Task: estimate the HSE06 result for orthorhombic HfTi4N6 in Cmcm.
Answer: calculated energy gap 0.00 eV

Task: estimate the r²SCAN+rVV10 result for tetragonal C24H20N4 in I-42m.
Answer: avg. Bader charge (C) 0.14 e, avg. Bader charge (H) 0.05 e and avg. Bader charge (N) -1.13 e

Q: What does r2SCAN give for orthorhombic Ba2Cu3Si5 in Ibam?
A: The avg. Bader charge (Ba) is 1.20 e, the avg. Bader charge (Cu) is -0.27 e and the avg. Bader charge (Si) is -0.32 e.

Task: estimate the r²SCAN+rVV10 shifted to the HSE06 gap result for tetragonal Cs2PaBr5Cl in I4mm.
Answer: long-wavelength limit of the optical refractive index n∞ 1.74, high-frequency dielectric constant 3.03, RI at 589 nm 1.77, optical anisotropy Δn in the long-wavelength limit 0.011, birefringence at a wavelength of 589 nm 0.012 and Abbe coefficient 41

Q: What does r2SCAN give for orthorhombic YRuRh in Imma?
A: The CIELAB lightness is 85, the color coordinate a* is 0.00, the b* is 3 and the C* (CIELAB color) is 3.

Task: estimate the r2SCAN result for La2Ru2In3 in P-1.
Answer: unscreened Drude ħω_p 2.47 eV, unscreened plasma energy (minimum over polarisation directions) 1.89 eV, lowest plasmon excitation energy 12.53 eV, solar absorptivity of the opaque material 48 %, visible light transmission (VLT) through a 10 nm film 20 % and bandwidth of hyperbolic dispersion 0.00 eV

Task: estimate the r²SCAN+rVV10 shifted to the HSE06 gap result for monoclinic GdScBr6 in C2.
Answer: energy at which direct absorption first reaches 1 per micrometre 4.36 eV, calculated absorption onset energy minus bandgap 0.16 eV, energy at which direct absorption first reaches 10 per micrometre 4.55 eV, direct contribution to the absorption coefficient at 589 nm 0.00 per μm and photovoltaic efficiency limit of a 0.5 μm film from direct optical transitions 0.0 %

Task: estimate the r2SCAN result for rhombohedral NaTi3S6 in R-3.
Answer: atomic volume 21.5 A^3/atom